Calculated properties

Mg3MnO4 (space group I4/mmm), neutral O vacancy (V_O) / r2SCAN+U / change in net magnetic moment per vacancy 0.00 Bohr magnetons
Ni13Pd4PtIn6N4 (space group Pmm2), neutral N vacancy (V_N) / DFT (r2SCAN) / change in net magnetic moment per vacancy -0.97 Bohr magnetons
CaMn2(P2O7)2 (space group P1), neutral Mn vacancy (V_Mn) / r2SCAN+U / change in net magnetic moment per vacancy 3 Bohr magnetons
NaLa2OsO6 (space group P2_1/c), neutral O vacancy (V_O) / DFT (r2SCAN) / change in net magnetic moment per vacancy 0.00 Bohr magnetons
Li2HfSe3 (space group C2/m), neutral Se vacancy (V_Se) / DFT (r2SCAN) / change in net magnetic moment per vacancy 0.00 Bohr magnetons
NaCaAu2As2 (space group P-3m1), neutral Ca vacancy (V_Ca) / DFT (r2SCAN) / change in net magnetic moment per vacancy 0.00 Bohr magnetons
SrCaSn6 (space group R-3m), neutral Ca vacancy (V_Ca) / DFT (r2SCAN) / change in net magnetic moment per vacancy 0.00 Bohr magnetons
pyrochlore Lu2Sn2O7, neutral O vacancy (V_O) / DFT (r2SCAN) / change in net magnetic moment per vacancy 0.00 Bohr magnetons
BeAl2SiN4 (space group Pc), neutral N vacancy (V_N) / DFT (r2SCAN) / change in net magnetic moment per vacancy 1 Bohr magnetons
Zr4Ti7SbO24 (space group P1), neutral Ti vacancy (V_Ti) / DFT (r2SCAN) / change in net magnetic moment per vacancy 0.00 Bohr magnetons
NaSr4GaAs2Te3 (space group C2/c), neutral Te vacancy (V_Te) / r2SCAN+rVV10 / change in net magnetic moment per vacancy 0.00 Bohr magnetons
CdAl3PbAs5 (space group P1), neutral Cd vacancy (V_Cd) / r2SCAN+rVV10 / change in net magnetic moment per vacancy 0.97 Bohr magnetons
Ag24Si7BO32 (space group R3), neutral O vacancy (V_O) / DFT (r2SCAN) / change in net magnetic moment per vacancy -1.29 Bohr magnetons